r2SCAN gives In2Te in C2/m (-1.5% biaxial strain in the (001) plane) (remark: without LO-TO splitting) a top optical phonon of 120 cm⁻¹.